[PBE0-D3(BJ)/SMD//B3LYP-D4] aqueous reaction Si(NHSiH3)(OH)2-NHSiH3 + HF2⁻ (Si–N scission, SiN_x cluster model), 1 M etchant, 3 more waters treated explicitly, associative channel (remark: this method missed its lab check; the change with temperature is unreliable; ωB97M-V's Si-N barriers are far below those from measured etch rates): log10 of the Eyring rate constant per bond (s⁻¹) at 80 °C and 1 M etchant = 2.4
[LC-ωPBE-D3(BJ)/SMD//B3LYP-D4] Si–C bond cleavage in the SiC or SiCO cluster model SiF3-CH(SiH3)2 by F⁻ in aqueous solution, 1 M etchant, 3 more waters treated explicitly, associative channel (remark: this method missed its lab check; the change with temperature is unreliable): log10 of the Eyring rate constant per bond (s⁻¹) at 80 °C and 1 M etchant = -5.5
[LC-ωPBE-D3(BJ)/SMD//B3LYP-D4] Hf–O bond cleavage in Hf(OH)3-OHf(OH)3 (HfO2 cluster model) by HO2⁻ in aqueous solution with the anion's O–O bond left intact, pathway with the entering group first bound to the metal, at 1 M etchant with 3 more explicit waters (remark: this method missed its lab check; the change with temperature is unreliable; the metal has fewer neighbors than in many solids, so may react far more easily than its film; the metal may hold too few waters; ωB97M-V's barriers on metals are below measured ones; forms with a further bridge, which can be much lower, were left out): log10 of the Eyring rate constant per bond (s⁻¹) at 80 °C and 1 M etchant = 3.6
[PBE0-D3(BJ)/SMD//B3LYP-D4] aqueous Si-O scission with H2O2 as the etching species (no O-O cleavage, Si(OH)F2-OSiH3 cluster for SiO2), 1 M etchant, 3 more waters treated explicitly, associative channel (remark: this method missed its lab check; the change with temperature is unreliable): log10 of the Eyring rate constant per bond (s⁻¹) at 80 °C and 1 M etchant = 0.7
[PBE0-D3(BJ)/SMD//B3LYP-D4] aqueous cleavage of the Si-O bond of SiH(SiH3)2-OH (a cluster model of silicon) by F⁻, 1 M etchant, 3 more waters treated explicitly, associative channel (remark: this method missed its lab check; the change with temperature is unreliable): log10 of the Eyring rate constant per bond (s⁻¹) at 80 °C and 1 M etchant = -1.3
[DLPNO-CCSD(T)/CBS//B3LYP-D4 plus ωB97M-V/SMD solvation] oxidative attack of Cl2 on the Si–Si bond of Si(OH)3–SiH3 (a cluster representing silicon) in water, concerted oxidation with 3 additional explicit waters, etchant concentration 1 mol L⁻¹ (remark: this method missed its lab check; the change with temperature is unreliable): log10 of the Eyring rate constant per bond (s⁻¹) at 80 °C and 1 M etchant = -1.3
[DLPNO-CCSD(T)/CBS//B3LYP-D4 plus ωB97M-V/SMD solvation] Ge-H bond cleavage in GeH(SiH3)(OH)-H (a cluster model of SiGe) by F⁻ in aqueous solution, 1 M etchant, 3 more waters treated explicitly, associative channel (remark: this method missed its lab check; the change with temperature is unreliable; rough, as its top isn't a saddle; ωB97M-V's barriers for Ge and SiGe are far above those from measured etch rates): log10 of the Eyring rate constant per bond (s⁻¹) at 80 °C and 1 M etchant = -13.2
[LC-ωPBE-D3(BJ)/SMD//B3LYP-D4] H3PO4-assisted hydrolysis of the Si–O bond in the SiO2 cluster model Si(OSiH3)F2-OSiH3 in aqueous solution, 1 M etchant, 3 more waters treated explicitly, associative channel (remark: this method missed its lab check; the change with temperature is unreliable): log10 of the Eyring rate constant per bond (s⁻¹) at 80 °C and 1 M etchant = 2.7, log10 of the Eyring rate constant per bond (s⁻¹) at 160 °C and 1 M etchant = 2.4
[ωB97M-V/C-PCM//B3LYP-D4] H3PO4-induced Si–O bond scission in Si(CH3)2(OH)–OH (low-k OSG cluster model) in water, direct mechanism with no adduct intermediate, 3 additional explicit waters, etchant concentration 1 mol/L (remark: this method missed its lab check; the change with temperature is unreliable): log10 of the Eyring rate constant per bond (s⁻¹) at 80 °C and 1 M etchant = -2.5, log10 of the Eyring rate constant per bond (s⁻¹) at 160 °C and 1 M etchant = -1.6
[LC-ωPBE-D3(BJ)/SMD//B3LYP-D4] ethylenediamine-assisted hydrolysis of the Si–O bond in Si(OH)3-OSiH3 (SiO2 cluster model) in aqueous solution, 1 M etchant, 3 more waters treated explicitly, associative channel (remark: this method missed its lab check; the change with temperature is unreliable): log10 of the Eyring rate constant per bond (s⁻¹) at 80 °C and 1 M etchant = 3.7
[ωB97M-V/C-PCM//B3LYP-D4] aqueous cleavage of the Si-C bond of Si(OH)3-CH2NH2 (a cluster model of a low-k film, as made or after a plasma) by HF, 1 M etchant, 3 more waters treated explicitly, associative channel (remark: this method missed its lab check; the change with temperature is unreliable): log10 of the Eyring rate constant per bond (s⁻¹) at 80 °C and 1 M etchant = -2.5
[r2SCAN-D4/SMD//B3LYP-D4] H3PO4-induced splitting of the Si–N bond in a water-solvated silicon nitride cluster (Si(NH2)2(OH)-NHSiH3), 1 M etchant, 3 more waters treated explicitly, associative channel (remark: this method missed its lab check; the change with temperature is unreliable; probably overstates the barrier, as another protonated group would leave first; ωB97M-V's Si-N barriers are far below those from measured etch rates): log10 of the Eyring rate constant per bond (s⁻¹) at 80 °C and 1 M etchant = 5.8, log10 of the Eyring rate constant per bond (s⁻¹) at 160 °C and 1 M etchant = 7.0
[ωB97M-V/C-PCM//B3LYP-D4] neutral Al–O bond hydrolysis in Al(OH)2(H2O)–OAl(OH)2(H2O) (Al2O3 cluster model) in water, hydrolysis in pure H₂O, 3 explicit waters in addition to the reactants (remark: this method missed its lab check; the change with temperature is unreliable; the metal has fewer neighbors than in many solids, so may react far more easily than its film; the metal may hold too few waters; ωB97M-V's barriers on metals are below measured ones; forms with a further bridge, which can be much lower, were left out): lg(k/s⁻¹) per bond from Eyring theory in pure H2O at 80 °C = 8.3, lg(k/s⁻¹) per bond from Eyring theory in pure H2O at 160 °C = 8.4
[ωB97M-V/C-PCM//B3LYP-D4] the aqueous cleavage of the Si-H bond of SiH(SiH3)2-H (a cluster model of silicon) by F⁻ with NH4⁺, 3 further explicit waters, etchant at 1 mol/L, its parts already together, associative path (remark: this method missed its lab check; the change with temperature is unreliable): lg(k/s⁻¹) per bond from Eyring theory at 80 °C and c(preassociated etchant) = 1 mol/L = -3.7
[PBE0-D3(BJ)/SMD//B3LYP-D4] B-O cleavage by aqueous H2PO4⁻ etchant in a B(OH)2-OSi(OH)3 cluster model of BSG (borosilicate glass), 1 M etchant, 3 more waters treated explicitly, associative channel (remark: this method missed its lab check; the change with temperature is unreliable): log10 of the Eyring rate constant per bond (s⁻¹) at 80 °C and 1 M etchant = 6.0, log10 of the Eyring rate constant per bond (s⁻¹) at 160 °C and 1 M etchant = 5.5
[DLPNO-CCSD(T)/CBS//B3LYP-D4 plus ωB97M-V/SMD solvation] the aqueous cleavage of the Si-Cl bond of Si(OSiH3)(OH)2-Cl (a cluster model of SiO2 with leftover Cl) by water, 3 further explicit waters, in pure water, direct path with no adduct (remark: this method missed its lab check; the change with temperature is unreliable): lg(k/s⁻¹) per bond from Eyring theory in pure H2O at 80 °C = 4.9, lg(k/s⁻¹) per bond from Eyring theory in pure H2O at 160 °C = 4.9
[ωB97M-V/C-PCM//B3LYP-D4] reaction of aqueous HF plus H3O⁺ that breaks the Zr–N bond in a Zr(OH)3-NH2 cluster representing the oxidized surface of zirconium nitride, 1 M pre-complexed etchant, +3 explicit H2O, new metal-ligand bond forms first (remark: this method missed its lab check; the change with temperature is unreliable; the metal has fewer neighbors than in many solids, so may react far more easily than its film; the metal may hold too few waters; ωB97M-V's barriers on metals are below measured ones): lg(k/s⁻¹) per bond from Eyring theory at 80 °C and c(preassociated etchant) = 1 mol/L = 4.8
[PBE0-D3(BJ)/SMD//B3LYP-D4] H3PO4 attack on SiH2(OSiH3)–OSiH3 (molecular model of hydridosilsesquioxane) in water with cleavage of the Si–O bond, 1 M etchant, 3 more waters treated explicitly, associative channel (remark: this method missed its lab check; the change with temperature is unreliable): log10 of the Eyring rate constant per bond (s⁻¹) at 80 °C and 1 M etchant = 1.7, log10 of the Eyring rate constant per bond (s⁻¹) at 160 °C and 1 M etchant = 1.8
[ωB97M-V/C-PCM//B3LYP-D4] aqueous cleavage of the Sn-O bond of Sn(CH3)(OH)2-OSn(OH)2CH3 (a cluster model of a tin-oxo resist) by two HF, 1 M pre-complexed etchant, +3 explicit H2O, new metal-ligand bond forms first (remark: this method missed its lab check; the change with temperature is unreliable; the metal has fewer neighbors than in many solids, so may react far more easily than its film; the metal may hold too few waters; ωB97M-V's barriers on metals are below measured ones; forms with a further bridge, which can be much lower, were left out): lg(k/s⁻¹) per bond from Eyring theory at 80 °C and c(preassociated etchant) = 1 mol/L = 5.9
[PBE0-D3(BJ)/SMD//B3LYP-D4] HF-induced splitting of Ge(SiH3)3-SiH3 (SiGe model cluster) at its Ge–Si bond under aqueous conditions, direct mechanism with no adduct intermediate, 3 additional explicit waters, etchant concentration 1 mol/L (remark: this method missed its lab check; the change with temperature is unreliable; ωB97M-V's barriers for Ge and SiGe are far above those from measured etch rates): log10 of the Eyring rate constant per bond (s⁻¹) at 80 °C and 1 M etchant = -18.5
[r2SCAN-D4/SMD//B3LYP-D4] HF2⁻ attack on SiH2(OSiH3)–OSiH3 (molecular model of HSQ) in water with cleavage of the Si–O bond, 1 M etchant, 3 more waters treated explicitly, associative channel (remark: this method missed its lab check; the change with temperature is unreliable): log10 of the Eyring rate constant per bond (s⁻¹) at 80 °C and 1 M etchant = 4.7
[PBE0-D3(BJ)/SMD//B3LYP-D4] aqueous cleavage of the Si-N bond of Si(NH2)2F-NHSiH3 (a cluster model of silicon nitride) by acetic acid, 1 M etchant, 3 more waters treated explicitly, associative channel (remark: this method missed its lab check; the change with temperature is unreliable; probably overstates the barrier, as another protonated group would leave first; ωB97M-V's Si-N barriers are far below those from measured etch rates): log10 of the Eyring rate constant per bond (s⁻¹) at 80 °C and 1 M etchant = 5.6
[LC-ωPBE-D3(BJ)/SMD//B3LYP-D4] neutral Si–O bond hydrolysis in Si(OH)2F–OSiH3 (SiO2 cluster model) in water, associative mechanism, in pure water, 3 extra water molecules treated explicitly (remark: this method missed its lab check; the change with temperature is unreliable): lg(k/s⁻¹) per bond from Eyring theory in pure H2O at 80 °C = 3.3, lg(k/s⁻¹) per bond from Eyring theory in pure H2O at 160 °C = 3.5
[r2SCAN-D4/SMD//B3LYP-D4] reaction of aqueous HF plus H3O⁺ that breaks the Zr–N bond in a Zr(OH)3-NHZr(OH)3 cluster representing the oxidized surface of zirconium nitride, 1 M pre-complexed etchant, +3 explicit H2O, new metal-ligand bond forms first (remark: this method missed its lab check; the change with temperature is unreliable; rough, as its top isn't a saddle; the metal has fewer neighbors than in many solids, so may react far more easily than its film; the metal may hold too few waters; ωB97M-V's barriers on metals are below measured ones; forms with a further bridge, which can be much lower, were left out): lg(k/s⁻¹) per bond from Eyring theory at 80 °C and c(preassociated etchant) = 1 mol/L = 5.0